[HSE06 hybrid DFT] PtAuAg2 (space group R3m): calculated energy band gap = 0.00 eV
[DFT-LDA] Sc3As2S (space group Immm), at 15 GPa: calculated energy band gap = 0.00 eV
[r2SCAN meta-GGA] FrRuF6 (space group R-3m): calculated energy band gap = 2.14 eV
[N12] Rb2LiInF6 (space group Fm-3m): calculated energy band gap = 5.89 eV
[HSE06 hybrid DFT] In3As2 (space group P-3m1): calculated energy band gap = 0.00 eV
[HSE06 hybrid DFT] ordered SnGe1.5Si0.5N4 (space group R3m), +0.75% uniaxial strain along [0001]: calculated energy band gap = 2.72 eV
[LDA (VWN)] Zr2Pd4HgAu (space group Cmmm): calculated energy band gap = 0.00 eV
[DSH] ordered BeSnP0.5As1.5 (space group C2), -1.5% biaxial strain in the (001) plane: calculated energy band gap = 1.32 eV
[HSE06 hybrid DFT] ordered Ga0.25Al0.75As (space group P-4m2): calculated energy band gap = 2.10 eV [lab value: Ga0.25Al0.75As (alloy, F-43m): band gap 2.0 eV (300 K, indirect, Schottky barrier photoresponse)]
[HISS] La3RuZn2 (space group P4/mmm), -0.8% biaxial strain in the (001) plane: calculated energy band gap = 0.00 eV
[HSE06 hybrid DFT] Sc2PdLi (space group Immm): calculated energy band gap = 0.00 eV
[HSE06 hybrid DFT] Ta2Co3Cu (space group R-3m), +2.25% shear strain between [0001] and [1-100]: calculated energy band gap = 0.00 eV
[r2SCAN+D3(BJ)] K2Ga2S3Te (space group P3m1), at 1 GPa: calculated energy band gap = 0.00 eV
[DD-r2SCANH] RbGaC2O6 (space group R-3), on the lattice of RbAlC2O6: calculated energy band gap = 8.57 eV
[r2SCAN meta-GGA] ordered Sc0.75In0.25N (space group Pm-3m): calculated energy band gap = 0.84 eV
[HSE06 hybrid DFT] ordered Ge0.3Si0.7 (space group Imm2), -0.5% uniaxial strain along [010]: calculated energy band gap = 0.99 eV [lab value: Ge0.3Si0.7 (alloy, amorphous): optical gap 1.5 eV (film, hydrogenated (a-SiGe:H), Tauc plot)]